## Nb4IrPd3Si4 [Pm, no. 6], V_Si⁰ center (site 4 of 4), 24-atom host supercell
r2SCAN results
mean outward relaxation of the nearest neighbours around the defect: -0.075 Å
maximum displacement of a host atom from its unrelaxed position: 0.174 Å